HSE06 gives rhombohedral Cd4Zn4SeO7 in R3m, rhombohedral (far pair) a computed maximum gap around the Fermi energy of 0.499 eV and a computed electronic gap between occupied and empty levels of 0.499 eV.

HSE06 gives I substituting for Se in chalcopyrite CuBSe2 in I-42d (1 in 16) a computed electronic gap between occupied and empty levels of 0.998 eV, a total spin moment m_s of the cell of 1 μB and a max. atomic spin moment m_s of 0.226 μB.

PET-OMAD-S (machine-learned potential) gives Cu2Ga4P2Se3S in C2 a transverse acoustic velocity v_T in polycrystalline form of 2.606 km/s and a θ_D from the mean sound velocity of 317.1 K.

PET-OMat-S (machine-learned potential) gives a neutral Te vacancy (next to 1 Hf and 2 Zr) in Hf3ZrS5Te3 in Pm (24-atom cell, from the pure elements) (remark: doubtful: it includes the strain energy of another functional's geometry) an E_form of 2.1 eV.

HSE06 predicts that a neutral tellurium monovacancy (VTe) (site 2 of 4) in a sheet of Sb6SeTe8 (30-atom cell) has an ionization energy of 5.1 eV.

HSE06 gives substitutional phosphorus on the nitrogen site (PN) (site 2 of 3) in hexagonal Nb3CN2 in P-6m2, hexagonal (1 in 16) (remark: doubtful: it includes the strain energy of another functional's geometry) a substitutional energy of 2.7 eV.

AK13 predicts that Sn substituting for Sb (site 4 of 4) in Ga5Al2Sb7 in I-4m2 (14.3% Sn) (remark: doubtful) has a computed maximum gap around the Fermi energy of 0.536 eV.

PBEsol gives rhombohedral Ti5Pt5Ge3Si2 in R3m, rhombohedral a bulk modulus B of 172 GPa.

r2SCAN+SOC gives substitutional tungsten on the scandium site (WSc) (10-fold site) in rhombohedral Sc3Pd2 in R-3, rhombohedral (1 in 18) a substitutional energy of 2.8 eV.

r2SCAN gives the (100) tetragonal Mo8Cr surface in I4/mmm, tetragonal (9.3 Å film) a WF of 4.0 eV.

rev-vdW-DF2 predicts that a 2D sheet of orthorhombic PbO in Pnma, orthorhombic (1 layer) has a conduction band minimum below the vacuum level of 2.5 eV.

PBEsol predicts that a neutral manganese antisite on the indium site (MnIn) in hexagonal Zr6MnIn2 in P-62m, hexagonal (27-atom cell, from the pure elements) has an E_form of 1.6 eV.

r2SCAN gives tetragonal MnAu5Cu in P4/mmm, tetragonal (remark: doubtful) a degree of spin polarisation around E_F of -10.46 %.

HSE06 gives the (110) tetragonal TiNbO4 surface in I41md, tetragonal (9.4 Å film) a computed band gap of 0.9 eV.

PBEsol gives substitutional cobalt on the aluminum site (CoAl) in triclinic AlPS3Se in P1, triclinic (1 in 6) a substitutional energy of 2.7 eV.

HSE06@PBE gives the (11-20) trigonal Zn3S2Se surface in P3m1, trigonal (3.9 Å film) a conduction band minimum below the vacuum level of 3.0 eV.

SevenNet-0 (machine-learned potential) predicts that substitutional silver on the platinum site (AgPt) in rhombohedral Nb2Mn3Pt in R-3m, rhombohedral (1 in 4) has a substitutional energy of 2.6 eV.

r2SCAN gives the (10-10) surface of NbTi2C3 in P-3m1 (10.7 Å film) a D(E) averaged from about 0.2 eV below to about 0.2 eV above E_F of 0.255 states/eV per atom.

r2SCAN gives AuCu in R-3m a D(E) averaged from about 0.4 eV below to about 0.4 eV above E_F of 0.297 states/eV per atom.

PBEsol gives rhombohedral BaNiGe2 in R-3m, rhombohedral a D(E) averaged from about 0.2 eV below to about 0.2 eV above E_F of 0.439 states/eV per atom, a Fermi velocity averaged over the Fermi surface of 5.178 10⁵ m/s, an isotropic shear modulus μ (Hill approximation) of 37.62 GPa, a polycrystalline Young's modulus (Hill) of 96.31 GPa, a second-order elastic constant C11 of 137.6 GPa and a second-order elastic constant C12 of 53.29 GPa.

LDA gives rhombohedral Ga4BiSb3S8 in R-3m, rhombohedral (remark: doubtful: it includes the strain energy of another functional's geometry) a ΔH_mix relative to GaBiS2 (R-3m) and GaSbS2 (R-3m) of 0.845 meV per atom.

HSE06 predicts that the (110) tetragonal Ba3ZnN2O surface in P4/mmm, tetragonal (11.5 Å film) has a computed lowest direct band-gap energy E_dir of 1.340 eV.

HSE06 predicts that the (001) orthorhombic Cs3H2F surface in Immm, orthorhombic (6.5 Å film) has a z_max − z_min of the slab's atomic positions of 4.191 Å and a min. internuclear distance of 3.021 Å.

HSE06 predicts that the (110) orthorhombic Ca4AuSnN2 surface in Amm2, orthorhombic (7.1 Å film) has a WF of 3.4 eV.

r2SCAN+D3(BJ) predicts that a neutral interstitial copper atom (Cu_i) in trigonal TiPt4Se8Te2 in P3m1, trigonal (45-atom cell, from the pure elements) has an E_form of 0.5 eV.

PBEsol predicts that the (10-10) hexagonal CaAu2In surface in P63/mmc, hexagonal (4.1 Å film) has a surface energy σ of 1.1 J/m².

HISS predicts that the (001) cubic MgTi4O8 surface in F-43m, cubic (4.2 Å film) has an ionization energy of 3.0 eV.

rev-vdW-DF2 predicts that a neutral niobium antisite on the tungsten site (NbW) in tetragonal ordered NbW0.5Mo0.5 in P4/mmm, tetragonal (32-atom cell) has a D(E) averaged from about 0.4 eV below to about 0.4 eV above E_F of 0.677 states/eV per atom.

vdW-DF predicts that the neutral silver self-interstitial (Ag_i) in monoclinic La2YAg in C2/m, monoclinic (32-atom cell) has a D(E) averaged from about 0.4 eV below to about 0.4 eV above E_F of 1.173 states/eV per atom.

PBEsol+DMFT predicts that CuCo2Ge2 in P2/c has a largest long-lived d-shell local moment in the paramagnetic state of 0.224 μB and a largest equal-time local magnetic moment of any d shell of 1.377 μB.

PBEsol predicts that a neutral interstitial oxygen atom (O_i) in trigonal PtAu2 in P-3m1, trigonal (27-atom cell) has a largest displacement magnitude among host-lattice atoms of 0.280 Å.

PBEsol predicts that substitutional nickel on the rhodium site (NiRh) (site 2 of 3) in orthorhombic La2Rh4GaAs3 in C222, orthorhombic (1 in 12) has a D(E) averaged from about 0.4 eV below to about 0.4 eV above E_F of 0.640 states/eV per atom.